DFT results

Formula & Symmetry & Case & Theory & Result \\
\hline
V2Te9 (vanadium telluride) & No. 15 & (010) facet, top layer 3 Te, then 2 Te & r2SCAN+rVV10 & outer atoms move out from slab middle (Te) 0.01 Å \\
Ca2NI & No. 194 & (10-10) facet, top layer I (out of Ca2I), then 2 Ca (out of Ca2I) and 2 N & r2SCAN meta-GGA & outer atoms move out from slab middle (I) 1.03 Å \\
TmRuB2 (thulium ruthenium boride) & No. 62 & (001) facet, top layer Ru, then Tm & r2SCAN meta-GGA & outer atoms move out from slab middle (Ru) -0.21 Å \\
cubic Laves phase EuPt2 & - & (100) facet, top layer a half-occupied layer of Pt, then Eu & r2SCAN meta-GGA & outer atoms move out from slab middle (Pt) -0.21 Å \\
ScGaO3 & P63cm & (11-20) surface, ending in Ga3O5 over O & r2SCAN meta-GGA & outer atoms move out from slab middle (Ga) -0.18 Å \\
Ba5Fe4S11 (barium iron sulfide) & No. 31 & (100) facet, top layer S, then Ba and BaS & r2SCAN+rVV10 & outer atoms move out from slab middle (S) 0.38 Å \\
Co2P (cobalt phosphide) & No. 62 & (100) facet, top layer Co, then Co, P, P, Co, Co and Co & r2SCAN meta-GGA & outer atoms move out from slab middle (Co) -0.39 Å \\
BaAl4O7 (barium aluminum oxide) & No. 15 & (31-1) facet, top layer O (out of AlO), then a half-occupied layer of O, Al (out of AlO) and O & r2SCAN meta-GGA & outer atoms move out from slab middle (O) -0.87 Å \\
CaSnO3 (calcium tin oxide) & No. 62 & (001) facet, top layer 2 O, then O & r2SCAN meta-GGA & outer atoms move out from slab middle (O) -0.20 Å \\
GdTe & Fm-3m & (110) surface, ending in GdTe over GdTe & r2SCAN+rVV10 & outer atoms move out from slab middle (Gd) -0.29 Å; outer atoms move out from slab middle (Te) 0.18 Å \\
BaAg2SnS4 (barium silver tin sulfide) & No. 23 & (011) facet, top layer a half-occupied layer of Ba, then S & r2SCAN meta-GGA & outer atoms move out from slab middle (Ba) -0.54 Å \\
Ba2Y3Si2O8F5 & No. 32 & (100) facet, top layer F, then O & r2SCAN meta-GGA & outer atoms move out from slab middle (F) -0.19 Å \\
LaSeCl & No. 62 & (001) facet, top layer Cl, then La & r2SCAN+rVV10 & outer atoms move out from slab middle (Cl) 0.14 Å \\
Ba2ZnF6 (barium zinc fluoride) & No. 139 & (103) facet, top layer a half-occupied layer of F, then F and F & r2SCAN meta-GGA & outer atoms move out from slab middle (F) -0.39 Å \\
AgMo3O6(PO4)2 & No. 11 & (10-1) facet, top layer Ag (out of AgMo), then 2 O, Mo, O, O, O, O, Mo (out of AgMo) and P & r2SCAN+U & outer atoms move out from slab middle (Ag) -1.20 Å \\
Ta3Cr3C (tantalum chromium carbide) & No. 227 & (100) facet, top layer a half-occupied layer of Cr2C2, then 2 Cr & r2SCAN meta-GGA & outer atoms move out from slab middle (Cr) -0.35 Å; outer atoms move out from slab middle (C) -0.16 Å \\
NdBi & Fm-3m & (111) surface, ending in half a plane of Bi over Nd & r2SCAN+rVV10 & outer atoms move out from slab middle (Bi) -0.05 Å \\
TiOBr & No. 59 & (001) facet, top layer Br, then Ti & r2SCAN+U+rVV10 & outer atoms move out from slab middle (Br) 0.01 Å \\
Ge2Te2S & No. 36 & (150) facet, top layer Ge2TeS, then 2 Te & r2SCAN+rVV10 & outer atoms move out from slab middle (S) -0.10 Å; outer atoms move out from slab middle (Te) 0.33 Å \\
intermetallic La6NiGa2 & No. 189 & (10-10) facet, top layer a half-occupied layer of La2Ni, then La & r2SCAN meta-GGA & outer atoms move out from slab middle (Ni) -0.59 Å \\
MgHgCd2Se4 (magnesium mercury cadmium selenide) & No. 121 & (001) facet, top layer a half-occupied layer of Cd, then 2 Se & r2SCAN+rVV10 & outer atoms move out from slab middle (Cd) -1.35 Å \\
YCo3O6 (yttrium cobalt oxide) & No. 12 & (131) facet, top layer 3 O, then YCo3 & r2SCAN+U & outer atoms move out from slab middle (O) -0.02 Å \\
BaAg2MnV2O8 & No. 147 & (10-10) facet, top layer AgO (out of AgVO2), then VO (out of AgVO2) and O & r2SCAN+U & outer atoms move out from slab middle (O) -0.03 Å; outer atoms move out from slab middle (Ag) -0.33 Å \\
AgInS2 (silver indium sulfide) & No. 166 & (10-11) facet, top layer a half-occupied layer of Ag, then S & r2SCAN meta-GGA & outer atoms move out from slab middle (Ag) -0.96 Å \\